Calculated properties

HISS+SOC predicts that the (100) facet of monoclinic CdSbSe2I (space group C2/m) (13.5 Å film) has an ionization energy of 5.94 eV.